Q: What does r²SCAN give for tetragonal CsO2 (remark: doubtful)?
A: The shortest distance from O to its first shell of neighbours is 1.328 Å and the longest distance from O to its first shell of neighbours is 1.328 Å.